Relaxed structures from a DFT study of F substituting for O at the (101) twin boundary in monoclinic HfO2

They can include metastable forms and reference structures, such as a clean host or a free molecule. Learned potentials proposed many of the starting structures, and made any amorphous part.

A periodic cell (FHf80O159, charge +1), relaxed in r2SCAN:
240
Lattice="5.1817 7.9432 0 -5.1817 7.9432 0 0 0 33.8204" pbc="T T T"
Hf -2.718 7.97 0.125
Hf 2.464 7.97 0.126
O -3.841 6.005 0.192
O 1.341 6.004 0.192
O -1.046 9.149 0.31
O 4.136 9.148 0.31
O -1.599 6.894 1.503
O 3.581 6.894 1.503
O 1.246 3.83 1.57
Hf -0.192 5.452 1.627
O 1.246 11.774 1.57
Hf -0.193 13.395 1.626
Hf 0.196 2.007 1.739
Hf 0.196 9.951 1.739
O -1.373 3.706 1.832
O -1.373 11.649 1.832
O -3.619 8.416 1.913
O 1.563 8.416 1.914
O -0.996 8.964 3.137
O 4.185 8.963 3.137
O 1.27 5.877 3.163
O 1.271 13.82 3.162
Hf 2.382 4.048 3.445
Hf -2.368 7.478 3.355
Hf 2.812 7.477 3.356
Hf 2.383 11.991 3.445
O 0.97 2.585 3.686
O -1.255 5.664 3.666
O 0.972 10.529 3.687
O -1.255 13.607 3.664
O -1.649 3.027 4.814
O -3.859 7.92 4.839
O 1.321 7.919 4.843
O -1.65 10.97 4.813
Hf -0.218 1.596 5.019
Hf -0.217 9.541 5.019
Hf 0.22 6.099 5.132
Hf 0.221 14.043 5.126
O -1.333 7.714 5.333
O 3.848 7.713 5.334
O 1.681 4.702 5.365
O 1.683 12.647 5.365
O 1.266 2.033 6.529
O -0.893 5.035 6.509
O 1.268 9.977 6.53
O -0.896 12.98 6.503
Hf -2.364 3.648 6.71
Hf -2.369 11.589 6.71
Hf -2.808 8.159 6.808
Hf 2.371 8.157 6.811
O -1.257 9.769 7.019
O 3.926 9.765 7.022
O -4.281 6.775 7.055
O 0.904 6.768 7.061
O 1.335 4.082 8.217
O -1.686 7.085 8.173
O 3.477 7.076 8.181
O 1.336 12.037 8.211
Hf -0.211 5.692 8.4
Hf -0.222 13.644 8.382
Hf 0.224 2.263 8.493
Hf 0.227 10.215 8.489
O -1.329 3.865 8.715
O -3.481 8.826 8.739
O 1.694 8.82 8.742
O -1.33 11.816 8.714
O 1.27 6.122 9.915
O -3.91 6.153 9.889
O -0.886 9.146 9.86
O 4.293 9.123 9.868
Hf 2.801 7.747 10.077
Hf -2.338 7.76 10.058
Hf -2.813 4.314 10.175
Hf 2.379 4.311 10.188
O 0.908 2.923 10.429
O -1.259 5.924 10.388
O 0.91 10.861 10.413
O -1.245 13.869 10.396
O -1.699 3.259 11.554
O -3.83 8.19 11.569
O 1.339 8.185 11.591
O -1.664 11.223 11.582
Hf -0.242 1.867 11.757
Hf -0.213 9.803 11.766
Hf 0.273 14.372 11.78
Hf 0.216 6.361 11.886
O 1.67 4.937 12.13
O -1.317 7.974 12.073
O 3.87 7.96 12.084
O 1.604 12.877 12.102
O 1.257 2.279 13.244
O -0.977 5.362 13.224
F -1.005 13.328 13.157
O 1.242 10.239 13.26
Hf -2.398 3.913 13.455
Hf -2.495 11.741 13.469
Hf -2.811 8.382 13.556
Hf 2.361 8.417 13.554
O -1.279 2.074 13.748
O -4.242 6.919 13.751
O 0.979 6.939 13.785
O -1.293 9.986 13.76
O 3.601 7.432 14.988
O -1.592 7.46 15.002
O 1.327 4.222 15.084
O 1.332 12.226 15.057
Hf -0.21 5.937 15.174
O -1.283 12.113 15.244
Hf -0.148 13.909 15.238
Hf 0.15 2.478 15.314
O -1.281 4.117 15.345
Hf 0.186 10.455 15.271
O -3.604 8.99 15.398
O 1.597 9.012 15.415
O 1.05 6.731 16.591
O -4.131 6.755 16.62
O -1.355 9.92 16.689
O 3.834 9.876 16.723
Hf 2.707 7.918 16.791
Hf -2.462 7.953 16.798
Hf -2.469 11.911 17.03
Hf -2.467 3.968 17.068
O -1.346 5.932 17.101
O -1.316 13.84 17.108
O 1.047 2.771 17.221
O 1.028 10.753 17.198
O 1.6 5.029 18.402
O 1.602 12.984 18.419
O -1.224 8.115 18.465
O 3.949 8.086 18.474
Hf 0.198 6.478 18.55
Hf 0.199 14.422 18.592
Hf -0.186 1.972 18.674
O -3.79 8.222 18.732
O 1.392 8.221 18.709
Hf -0.186 9.939 18.662
O -1.558 3.508 18.819
O -1.567 11.452 18.805
O 1.008 2.96 20.042
O 1.013 10.908 20.037
O 3.911 6.049 20.07
O -1.271 6.058 20.059
Hf -2.806 4.46 20.291
Hf 2.372 4.451 20.278
Hf -2.369 7.895 20.377
Hf 2.801 7.886 20.374
O -3.929 6.27 20.571
O 1.255 6.266 20.556
O 4.224 9.338 20.593
O -0.956 9.35 20.587
O -1.312 4.012 21.739
O -3.532 8.903 21.717
O 1.645 8.902 21.713
O -1.315 11.952 21.739
Hf 0.224 2.394 21.951
Hf 0.223 10.34 21.95
Hf -0.211 5.836 22.058
Hf -0.218 13.778 22.067
O 1.34 4.217 22.232
O 1.341 12.16 22.234
O -1.681 7.228 22.266
O 3.495 7.226 22.268
O -1.263 1.955 23.429
O -4.276 6.892 23.411
O 0.906 6.892 23.408
O -1.261 9.897 23.429
Hf -2.811 8.286 23.64
Hf 2.37 8.287 23.64
Hf -2.367 3.779 23.744
Hf -2.369 11.72 23.741
O 1.261 2.162 23.92
O 1.261 10.106 23.919
O -0.888 5.156 23.96
O -0.889 13.097 23.964
O 1.698 4.851 25.082
O -1.33 7.841 25.111
O 3.851 7.841 25.111
O 1.698 12.795 25.083
Hf 0.221 6.235 25.325
Hf 0.222 14.179 25.328
Hf -0.22 1.726 25.419
Hf -0.219 9.669 25.418
O -1.701 3.106 25.645
O -3.848 8.06 25.615
O 1.333 8.06 25.613
O -1.702 11.047 25.644
O 0.894 2.802 26.765
O -1.26 5.795 26.805
O 0.894 10.746 26.765
O -1.26 13.738 26.806
Hf 2.369 4.183 27.002
Hf 2.369 12.126 27.003
Hf -2.368 7.618 27.105
Hf 2.813 7.617 27.105
O 1.263 6.003 27.296
O -0.899 9.007 27.318
O 4.282 9.007 27.318
O 1.263 13.947 27.296
O -1.338 3.741 28.491
O -3.5 8.674 28.46
O 1.682 8.674 28.46
O -1.338 11.684 28.491
Hf 0.216 2.125 28.684
Hf 0.216 10.068 28.684
Hf -0.221 5.565 28.795
Hf -0.222 13.509 28.795
O 1.317 3.946 28.985
O -1.65 6.998 29.011
O 3.532 6.998 29.011
O 1.318 11.89 28.985
O -4.217 6.556 30.137
O 0.965 6.556 30.137
O -1.256 9.633 30.161
O 3.925 9.633 30.161
Hf -2.803 8.016 30.369
Hf 2.378 8.017 30.369
Hf -2.372 11.446 30.458
Hf 2.81 11.446 30.458
O -1.004 4.993 30.688
O -3.913 9.848 30.663
O 1.269 9.848 30.663
O -1.004 12.936 30.688
O 1.559 4.444 31.911
O 1.559 12.387 31.911
O -1.38 7.678 31.998
O 3.802 7.677 31.998
Hf 0.192 5.978 32.075
Hf 0.191 13.921 32.075
Hf -0.196 1.479 32.186
Hf -0.196 9.422 32.186
O -1.601 2.921 32.319
O -3.942 7.801 32.252
O 1.24 7.801 32.252
O -1.601 10.864 32.319
O -1.045 5.173 33.515
O -1.046 13.117 33.515
O -3.84 9.972 33.633
O 1.342 9.972 33.633
Hf 2.464 3.996 33.687
Hf 2.464 11.94 33.687

A periodic cell (FHf80O159, charge +1), relaxed in r2SCAN:
240
Lattice="5.1817 7.9432 0 -5.1817 7.9432 0 0 0 33.8204" pbc="T T T"
Hf -2.723 7.964 0.125
Hf 2.459 7.964 0.126
O -3.846 5.998 0.189
O 1.336 5.998 0.189
O -1.051 9.141 0.306
O 4.131 9.141 0.306
O -1.607 6.887 1.501
O 3.575 6.888 1.501
O 1.238 3.825 1.567
Hf -0.199 5.446 1.626
O 1.238 11.768 1.567
Hf -0.2 13.39 1.626
Hf 0.189 2.001 1.738
Hf 0.189 9.945 1.738
O -1.381 3.7 1.827
O -1.381 11.644 1.827
O -3.626 8.41 1.91
O 1.556 8.411 1.91
O -1.005 8.958 3.133
O 4.177 8.958 3.133
O 1.263 5.872 3.159
O 1.263 13.815 3.159
Hf 2.374 4.042 3.444
Hf -2.377 7.471 3.354
Hf 2.805 7.471 3.355
Hf 2.374 11.986 3.444
O 0.96 2.582 3.683
O -1.263 5.657 3.661
O 0.961 10.525 3.683
O -1.263 13.601 3.662
O -1.659 3.02 4.81
O -3.869 7.914 4.836
O 1.312 7.914 4.838
O -1.658 10.965 4.81
Hf -0.228 1.592 5.018
Hf -0.227 9.535 5.017
Hf 0.211 6.094 5.129
Hf 0.21 14.036 5.13
O -1.343 7.708 5.328
O 3.839 7.709 5.331
O 1.676 4.699 5.361
O 1.676 12.643 5.361
O 1.255 2.03 6.523
O -0.9 5.028 6.502
O 1.256 9.971 6.525
O -0.905 12.974 6.504
Hf -2.375 3.643 6.708
Hf -2.377 11.586 6.71
Hf -2.822 8.154 6.801
Hf 2.363 8.153 6.811
O -1.268 9.763 7.015
O 3.915 9.762 7.019
O -4.295 6.771 7.054
O 0.891 6.768 7.057
O 1.325 4.079 8.214
O -1.71 7.07 8.165
O 3.473 7.077 8.181
O 1.327 12.029 8.206
Hf -0.223 5.693 8.394
Hf -0.228 13.641 8.396
Hf 0.211 2.26 8.492
Hf 0.214 10.206 8.483
O -1.337 3.865 8.71
O -3.495 8.82 8.729
O 1.689 8.822 8.739
O -1.337 11.811 8.714
O -3.933 6.134 9.897
O 1.256 6.124 9.905
O -0.894 9.124 9.853
O 4.287 9.128 9.869
Hf -2.376 7.744 10.05
Hf 2.803 7.752 10.076
Hf 2.364 4.309 10.179
Hf 2.363 12.262 10.169
O 0.902 2.911 10.423
O -1.27 5.922 10.385
O 0.897 10.867 10.41
O -1.275 13.868 10.401
O -1.699 3.258 11.553
O -3.841 8.187 11.572
O 1.329 8.182 11.584
O -1.698 11.188 11.563
Hf -0.212 9.81 11.746
Hf -0.228 1.87 11.767
Hf 0.219 6.352 11.865
Hf 0.201 14.317 11.873
O 1.627 4.91 12.116
O -1.323 7.973 12.061
O 3.862 7.993 12.089
O 1.628 12.885 12.1
O -0.984 5.382 13.23
O -0.968 13.313 13.237
O 1.239 2.234 13.331
O 1.232 10.24 13.256
Hf -2.414 3.935 13.439
Hf -2.773 8.394 13.463
Hf 2.361 8.431 13.546
Hf -2.382 11.854 13.454
O -1.301 2.108 13.76
O 0.985 6.947 13.773
O -4.189 6.973 13.789
O -1.299 10 13.761
O -1.611 7.499 15.001
O 3.615 7.489 14.998
O 1.351 4.267 15.074
O 1.368 12.194 15.09
Hf -0.203 5.992 15.156
Hf -0.2 13.896 15.171
Hf 0.108 2.597 15.268
Hf 0.177 10.431 15.271
O -1.252 12.055 15.347
O -1.245 4.154 15.36
F -3.619 8.966 15.428
O 1.588 8.999 15.411
O -4.142 6.791 16.596
O 1.032 6.752 16.611
O -1.374 9.837 16.705
O 3.818 9.915 16.705
Hf 2.712 7.926 16.784
Hf -2.407 7.854 16.874
Hf -2.503 3.954 17.047
Hf -2.465 11.882 17.043
O 3.837 5.922 17.094
O -1.372 5.969 17.102
O 1.063 2.709 17.156
O 1.019 10.719 17.21
O 1.581 4.991 18.393
O 1.59 12.976 18.404
O -1.205 8.081 18.518
O 3.963 8.109 18.46
Hf 0.222 6.466 18.578
Hf 0.19 14.423 18.552
Hf -0.188 1.987 18.655
O -3.765 8.205 18.727
O 1.401 8.209 18.734
Hf -0.185 9.918 18.678
O -1.553 3.52 18.803
O -1.553 11.446 18.806
O 1.02 2.946 20.031
O 1.02 10.894 20.037
O -1.266 6.039 20.071
O 3.908 6.05 20.053
Hf 2.38 4.442 20.28
Hf -2.805 4.454 20.285
Hf -2.372 7.879 20.396
Hf 2.815 7.889 20.374
O 1.261 6.25 20.553
O -3.926 6.259 20.565
O 4.226 9.346 20.579
O -0.966 9.353 20.602
O -1.314 4.001 21.739
O -3.539 8.89 21.723
O 1.646 8.89 21.714
O -1.311 11.951 21.735
Hf 0.224 2.387 21.949
Hf 0.227 10.333 21.954
Hf -0.211 5.823 22.063
Hf -0.212 13.773 22.061
O 1.343 4.204 22.226
O 1.343 12.153 22.232
O -1.679 7.218 22.277
O 3.504 7.224 22.264
O -1.26 1.946 23.426
O -4.273 6.883 23.411
O 0.912 6.879 23.407
O -1.26 9.892 23.43
Hf -2.813 8.28 23.648
Hf 2.372 8.278 23.64
Hf -2.366 3.769 23.743
Hf -2.366 11.714 23.743
O 1.262 2.157 23.921
O 1.263 10.097 23.919
O -0.884 5.144 23.96
O -0.887 13.091 23.96
O 1.699 4.843 25.081
O -1.329 7.833 25.112
O 3.853 7.833 25.11
O 1.699 12.787 25.081
Hf 0.223 6.227 25.328
Hf 0.222 14.17 25.327
Hf -0.219 1.719 25.42
Hf -0.218 9.662 25.42
O -1.702 3.096 25.643
O -3.848 8.052 25.614
O 1.333 8.051 25.611
O -1.701 11.041 25.644
O 0.893 2.795 26.764
O -1.26 5.786 26.804
O 0.894 10.738 26.764
O -1.26 13.73 26.804
Hf 2.369 4.176 27.004
Hf 2.369 12.119 27.004
Hf -2.368 7.61 27.107
Hf 2.813 7.61 27.105
O 1.262 5.996 27.293
O -0.899 9 27.317
O 4.283 8.999 27.317
O 1.263 13.939 27.294
O -1.339 3.733 28.489
O -3.5 8.668 28.458
O 1.681 8.668 28.458
O -1.338 11.676 28.49
Hf 0.215 2.119 28.685
Hf 0.215 10.062 28.685
Hf -0.222 5.558 28.795
Hf -0.223 13.502 28.795
O 1.317 3.94 28.983
O -1.652 6.99 29.01
O 3.529 6.99 29.01
O 1.317 11.883 28.983
O -4.219 6.55 30.135
O 0.963 6.55 30.135
O -1.259 9.627 30.16
O 3.923 9.627 30.159
Hf -2.805 8.01 30.369
Hf 2.376 8.01 30.369
Hf -2.374 11.44 30.459
Hf 2.808 11.44 30.459
O -1.005 4.985 30.685
O -3.915 9.841 30.66
O 1.266 9.841 30.66
O -1.005 12.928 30.685
O 1.557 4.438 31.909
O 1.557 12.381 31.908
O -1.382 7.671 31.995
O 3.8 7.671 31.994
Hf 0.189 5.972 32.075
Hf 0.189 13.915 32.075
Hf -0.199 1.473 32.186
O -3.945 7.796 32.25
Hf -0.199 9.416 32.186
O -1.605 2.915 32.318
O 1.237 7.796 32.25
O -1.605 10.858 32.318
O -1.051 5.169 33.512
O -1.051 13.112 33.512
O -3.845 9.967 33.63
O 1.337 9.968 33.63
Hf 2.459 3.99 33.688
Hf 2.459 11.934 33.688

A periodic cell (FHf80O159, charge +1), relaxed in r2SCAN:
240
Lattice="5.1817 7.9432 0 -5.1817 7.9432 0 0 0 33.8204" pbc="T T T"
Hf -2.723 7.965 0.129
Hf 2.458 7.966 0.129
O -3.846 5.999 0.191
O 1.335 5.999 0.191
O -1.051 9.142 0.308
O 4.131 9.142 0.308
O -1.609 6.889 1.505
O 3.573 6.889 1.505
O 1.235 3.826 1.57
Hf -0.202 5.448 1.629
O 1.235 11.769 1.57
Hf -0.201 13.391 1.629
Hf 0.187 2.002 1.742
Hf 0.186 9.945 1.742
O -1.384 3.702 1.828
O -1.384 11.645 1.828
O -3.628 8.411 1.912
O 1.553 8.412 1.912
O -1.01 8.96 3.136
O 4.173 8.96 3.136
O 1.26 5.873 3.162
O 1.26 13.816 3.162
Hf 2.371 4.044 3.448
Hf -2.381 7.472 3.36
Hf 2.802 7.472 3.359
Hf 2.371 11.986 3.448
O 0.958 2.581 3.687
O -1.267 5.659 3.665
O 0.958 10.524 3.686
O -1.267 13.602 3.664
O -1.661 3.022 4.813
O -3.874 7.914 4.841
O 1.308 7.914 4.84
O -1.662 10.967 4.813
Hf -0.231 1.592 5.022
Hf -0.233 9.536 5.021
Hf 0.206 6.094 5.134
Hf 0.207 14.036 5.134
O -1.348 7.709 5.334
O 3.834 7.709 5.333
O 1.669 4.698 5.364
O 1.67 12.641 5.364
O 1.251 2.028 6.531
O -0.911 5.032 6.507
O 1.25 9.972 6.527
O -0.909 12.976 6.506
Hf -2.381 11.588 6.714
Hf 2.801 11.586 6.713
Hf -2.825 8.152 6.816
Hf 2.356 8.153 6.811
O -1.274 9.763 7.019
O 3.909 9.762 7.02
O -4.296 6.766 7.059
O 0.884 6.768 7.059
O 1.319 4.084 8.213
O -1.714 7.074 8.183
O 3.469 7.075 8.178
O 1.32 12.027 8.211
Hf -0.234 5.694 8.399
Hf -0.23 13.637 8.4
Hf 0.209 2.26 8.492
Hf 0.206 10.205 8.49
O -1.345 3.865 8.716
O -3.506 8.811 8.742
O 1.678 8.817 8.738
O -1.344 11.812 8.714
O -3.935 6.124 9.911
O 1.246 6.133 9.906
O -0.919 9.135 9.859
O 4.281 9.125 9.865
Hf -2.388 7.74 10.08
Hf 2.803 7.747 10.065
Hf 2.353 4.317 10.18
Hf 2.354 12.253 10.181
O 0.901 2.91 10.417
O -1.277 5.919 10.397
O 0.893 10.858 10.413
O -1.276 13.868 10.398
O -1.694 3.249 11.562
O -3.866 8.172 11.6
O 1.312 8.199 11.573
O -1.69 11.221 11.562
Hf -0.253 9.812 11.747
Hf -0.217 1.855 11.762
Hf 0.21 6.36 11.87
Hf 0.2 14.302 11.883
O 1.629 4.921 12.109
O -1.333 7.977 12.079
O 3.839 7.978 12.083
O 1.625 12.865 12.121
O -0.965 5.369 13.231
O 1.23 10.238 13.246
O 1.246 2.287 13.266
O -0.996 13.347 13.277
Hf -2.368 3.91 13.441
Hf 2.313 8.472 13.462
Hf -2.389 11.858 13.458
Hf -2.816 8.419 13.553
O -1.284 2.055 13.759
O -4.197 6.929 13.797
O 1.027 6.931 13.776
O -1.284 10.014 13.756
O -1.556 7.474 15
F 3.674 7.518 14.962
O 1.383 4.253 15.09
O 1.36 12.191 15.089
Hf -0.19 5.942 15.161
Hf -0.082 13.779 15.178
Hf 0.198 2.495 15.275
O -1.247 4.111 15.345
Hf 0.189 10.392 15.287
O -3.585 8.99 15.425
O 1.654 8.976 15.383
O -1.218 12.029 15.366
O -4.117 6.729 16.608
O 1.034 6.756 16.595
O 3.863 9.845 16.719
O -1.326 9.86 16.716
Hf -2.444 7.924 16.791
Hf 2.657 7.957 16.901
O 3.805 6.019 17.003
Hf -2.482 11.916 17.03
Hf -2.446 3.938 17.059
O -1.338 5.91 17.105
O 1.052 2.789 17.213
O 1.08 10.668 17.206
O 1.621 5.048 18.404
O 1.587 12.946 18.402
O -1.209 8.092 18.485
O 3.968 8.096 18.513
Hf 0.186 6.457 18.552
Hf 0.214 14.424 18.552
Hf -0.161 1.973 18.672
O -3.78 8.212 18.722
O 1.43 8.199 18.688
Hf -0.197 9.937 18.664
O -1.538 3.503 18.815
O -1.533 11.483 18.786
O 1.037 2.959 20.037
O 1.028 10.886 20.037
O -1.267 6.04 20.062
O 3.925 6.045 20.058
Hf -2.801 4.446 20.283
Hf 2.389 4.461 20.283
Hf -2.364 7.883 20.38
Hf 2.83 7.883 20.397
O -3.916 6.26 20.552
O 1.262 6.267 20.56
O -0.96 9.356 20.585
O 4.235 9.353 20.602
O -1.304 4.008 21.74
O -3.528 8.894 21.716
O 1.65 8.891 21.717
O -1.303 11.952 21.735
Hf 0.232 10.334 21.95
Hf 0.237 2.397 21.955
Hf -0.203 5.831 22.062
Hf -0.198 13.771 22.061
O 1.353 4.218 22.232
O 1.35 12.154 22.228
O -1.668 7.229 22.264
O 3.513 7.222 22.27
O -1.252 1.951 23.431
O -4.26 6.883 23.408
O 0.918 6.886 23.411
O -1.253 9.895 23.428
Hf -2.803 8.284 23.642
Hf 2.376 8.284 23.647
Hf -2.358 3.774 23.745
Hf -2.358 11.719 23.745
O 1.271 2.16 23.919
O 1.27 10.102 23.919
O -0.88 5.153 23.962
O -0.877 13.094 23.959
O 1.705 4.847 25.083
O -1.322 7.838 25.11
O 3.859 7.836 25.11
O 1.704 12.789 25.082
Hf 0.228 6.232 25.329
Hf 0.229 14.174 25.329
Hf -0.212 1.722 25.421
Hf -0.213 9.666 25.421
O -1.694 3.102 25.645
O -3.842 8.056 25.611
O 1.34 8.057 25.614
O -1.694 11.046 25.644
O 0.9 2.797 26.765
O -1.255 5.791 26.805
O 0.9 10.741 26.766
O -1.254 13.734 26.805
Hf 2.374 4.179 27.006
Hf 2.374 12.122 27.005
Hf -2.364 7.614 27.108
Hf 2.819 7.614 27.109
O -3.914 5.999 27.294
O 1.268 5.999 27.295
O -0.894 9.004 27.317
O 4.288 9.004 27.317
O -1.334 3.737 28.491
O -3.497 8.67 28.459
O 1.684 8.67 28.459
O -1.334 11.68 28.491
Hf 0.219 2.122 28.687
Hf 0.219 10.065 28.687
Hf -0.219 5.562 28.797
Hf -0.218 13.505 28.797
O 1.32 3.943 28.984
O -1.648 6.994 29.011
O 3.534 6.994 29.012
O 1.32 11.886 28.984
O -4.215 6.552 30.137
O 0.966 6.552 30.138
O -1.256 9.631 30.161
O 3.926 9.631 30.161
Hf -2.803 8.013 30.372
Hf 2.379 8.013 30.372
Hf -2.371 11.443 30.462
Hf 2.811 11.443 30.462
O -1.002 4.988 30.686
O -3.913 9.843 30.662
O 1.269 9.843 30.662
O -1.002 12.931 30.686
O 1.558 4.44 31.911
O 1.558 12.383 31.911
O -1.38 7.674 31.995
O 3.802 7.673 31.995
Hf 0.19 5.974 32.078
Hf 0.19 13.917 32.078
Hf -0.197 1.476 32.189
Hf -0.197 9.419 32.189
O -1.604 2.918 32.321
O -3.943 7.798 32.253
O 1.239 7.798 32.253
O -1.604 10.861 32.321
O -1.052 5.172 33.514
O -1.052 13.115 33.514
O -3.844 9.97 33.633
O 1.337 9.97 33.633
Hf 2.459 3.992 33.692
Hf 2.459 11.936 33.692

A periodic cell (FHf80O159, charge +1), relaxed in r2SCAN:
240
Lattice="5.1817 7.9432 0 -5.1817 7.9432 0 0 0 33.8204" pbc="T T T"
Hf -2.732 7.972 0.135
Hf 2.45 7.972 0.135
O -3.855 6.006 0.197
O 1.326 6.006 0.197
O -1.06 9.149 0.314
O 4.122 9.149 0.314
O -1.617 6.895 1.509
O 3.565 6.895 1.509
O 1.227 3.833 1.575
Hf -0.21 5.454 1.634
O 1.227 11.776 1.575
Hf -0.21 13.397 1.634
Hf 0.178 2.009 1.747
Hf 0.179 9.952 1.747
O -1.392 3.708 1.833
O -1.392 11.651 1.832
O -3.636 8.418 1.918
O 1.546 8.418 1.917
O -1.015 8.964 3.14
O 4.166 8.964 3.14
O 1.252 5.879 3.166
O 1.253 13.821 3.167
Hf -2.388 7.477 3.363
Hf 2.794 7.477 3.364
Hf 2.363 4.049 3.451
Hf 2.363 11.992 3.453
O 0.949 2.588 3.691
O -1.274 5.663 3.668
O 0.95 10.53 3.691
O -1.274 13.607 3.667
O -1.67 3.026 4.817
O -3.881 7.919 4.844
O 1.301 7.919 4.844
O -1.669 10.969 4.815
Hf -0.239 1.596 5.026
Hf -0.238 9.538 5.026
Hf 0.199 6.098 5.137
Hf 0.2 14.042 5.137
O -1.355 7.713 5.337
O 3.827 7.713 5.337
O 1.664 4.703 5.367
O 1.663 12.646 5.369
O 1.244 2.032 6.532
O -0.917 5.035 6.508
O 1.245 9.975 6.534
O -0.915 12.979 6.508
Hf -2.385 11.589 6.712
Hf 2.794 11.589 6.717
Hf -2.832 8.157 6.817
Hf 2.351 8.154 6.818
O -1.278 9.765 7.021
O 3.902 9.764 7.023
O -4.306 6.774 7.062
O 0.876 6.773 7.061
O 1.312 4.087 8.211
O -1.725 7.076 8.182
O 3.46 7.076 8.184
O 1.312 12.031 8.217
Hf -0.245 5.7 8.399
Hf -0.237 13.642 8.401
Hf 0.2 2.262 8.495
Hf 0.204 10.204 8.495
O -1.35 3.868 8.717
O -3.506 8.822 8.744
O 1.676 8.817 8.743
O -1.35 11.811 8.712
O -3.941 6.135 9.91
O 1.237 6.131 9.903
O -0.904 9.119 9.862
O 4.269 9.129 9.869
Hf -2.39 7.75 10.081
Hf 2.792 7.747 10.082
Hf 2.341 4.321 10.156
Hf 2.348 12.257 10.183
O 0.891 2.917 10.418
O -1.287 5.923 10.397
O 0.9 10.846 10.419
O -1.285 13.867 10.398
O -1.679 11.2 11.531
O -1.699 3.265 11.568
O -3.869 8.198 11.594
O 1.309 8.17 11.598
Hf -0.24 1.865 11.763
Hf -0.216 9.778 11.76
Hf 0.189 6.353 11.878
Hf 0.206 14.319 11.871
O 1.621 4.917 12.102
O -1.35 7.977 12.086
O 3.837 7.981 12.09
O 1.615 12.866 12.11
O -1.019 5.391 13.244
O -0.96 13.304 13.224
O 1.222 2.311 13.277
O 1.236 10.219 13.273
Hf -2.416 3.911 13.45
Hf -2.339 11.837 13.361
Hf -2.854 8.444 13.546
Hf 2.338 8.405 13.557
O -1.281 10.017 13.74
O -1.321 2.065 13.769
O -4.204 6.942 13.791
O 0.966 6.917 13.789
F 1.297 4.294 14.957
O 3.588 7.46 15.011
O -1.599 7.551 15.015
O 1.337 12.187 15.092
Hf -0.312 6.037 15.161
Hf -0.219 13.879 15.17
Hf 0.084 2.422 15.303
Hf 0.164 10.436 15.29
O -1.358 12.063 15.335
O -1.225 4.136 15.366
O -3.628 9.017 15.438
O 1.538 8.965 15.441
O 1.042 6.643 16.588
O -4.164 6.749 16.608
O 3.829 9.84 16.699
Hf -2.51 7.948 16.832
Hf 2.683 7.888 16.801
O -1.36 9.907 16.761
Hf -2.503 3.993 17.05
O 3.842 5.898 17.126
O -1.409 5.975 17.095
O 0.999 2.909 17.158
O 1.03 10.735 17.22
Hf -2.407 11.895 17.155
O 1.582 12.984 18.424
O 1.628 5.049 18.467
O -1.242 8.095 18.499
O 3.931 8.103 18.48
Hf 0.179 6.456 18.555
Hf 0.183 14.435 18.566
Hf -0.189 1.998 18.664
O 1.368 8.196 18.702
O -3.805 8.254 18.711
Hf -0.168 9.9 18.685
O -1.564 3.522 18.79
O -1.534 11.448 18.881
O 1.01 2.969 20.037
O 1.032 10.889 20.049
O -1.275 6.045 20.068
O 3.908 6.057 20.082
Hf -2.812 4.461 20.292
Hf 2.366 4.472 20.333
Hf -2.375 7.892 20.389
Hf 2.801 7.891 20.384
O -3.928 6.282 20.566
O 1.246 6.286 20.59
O -0.948 9.338 20.61
O 4.218 9.363 20.577
O -1.317 4.014 21.745
O -3.539 8.91 21.72
O 1.65 8.906 21.726
O -1.312 11.959 21.762
Hf 0.216 2.398 21.954
Hf 0.226 10.343 21.964
Hf -0.221 5.843 22.074
Hf -0.212 13.787 22.073
O 1.334 4.218 22.246
O 1.34 12.17 22.236
O -1.69 7.231 22.273
O 3.504 7.243 22.271
O -1.264 1.96 23.434
O -4.276 6.899 23.419
O 0.905 6.896 23.42
O -1.263 9.9 23.441
Hf 2.368 8.291 23.65
Hf -2.815 8.295 23.653
Hf -2.37 3.784 23.753
Hf -2.368 11.725 23.76
O 1.258 2.166 23.927
O 1.259 10.112 23.927
O -0.892 5.161 23.971
O -0.894 13.111 23.972
O 1.692 4.855 25.092
O -1.335 7.844 25.119
O 3.848 7.847 25.119
O 1.692 12.799 25.09
Hf 0.218 6.24 25.339
Hf 0.217 14.185 25.339
Hf -0.223 1.732 25.428
Hf -0.222 9.672 25.43
O -3.853 8.066 25.622
O 1.328 8.065 25.622
O -1.707 3.11 25.651
O -1.704 11.053 25.655
O 0.889 2.807 26.773
O -1.266 5.799 26.813
O 0.889 10.749 26.773
O -1.266 13.743 26.813
Hf 2.362 4.189 27.015
Hf 2.363 12.131 27.013
Hf -2.374 7.622 27.116
Hf 2.808 7.623 27.116
O 1.257 6.008 27.304
O -0.904 9.011 27.326
O 4.278 9.012 27.325
O 1.257 13.951 27.303
O -1.345 3.744 28.497
O -3.507 8.679 28.467
O 1.675 8.679 28.467
O -1.345 11.687 28.498
Hf 0.209 2.13 28.695
Hf 0.209 10.073 28.695
Hf -0.23 5.57 28.805
Hf -0.229 13.513 28.805
O 1.31 3.951 28.992
O -1.659 7.001 29.019
O 3.523 7.002 29.019
O 1.31 11.894 28.992
O -4.226 6.561 30.144
O 0.956 6.561 30.144
O -1.265 9.638 30.168
O 3.916 9.638 30.168
Hf -2.813 8.021 30.379
Hf 2.369 8.021 30.379
Hf -2.381 11.451 30.469
Hf 2.8 11.451 30.468
O -1.011 4.995 30.693
O -3.922 9.852 30.669
O 1.259 9.852 30.669
O -1.011 12.939 30.693
O 1.549 4.448 31.917
O 1.549 12.391 31.917
O -1.389 7.68 32.002
O 3.793 7.68 32.002
Hf 0.181 5.982 32.085
Hf 0.181 13.925 32.085
Hf -0.207 1.483 32.195
Hf -0.207 9.426 32.196
O -1.613 2.925 32.327
O -3.952 7.805 32.259
O 1.23 7.805 32.259
O -1.613 10.868 32.327
O -1.061 5.179 33.519
O -1.06 13.122 33.52
O -3.853 9.977 33.639
O 1.328 9.977 33.639
Hf 2.45 3.999 33.697
Hf 2.45 11.943 33.697
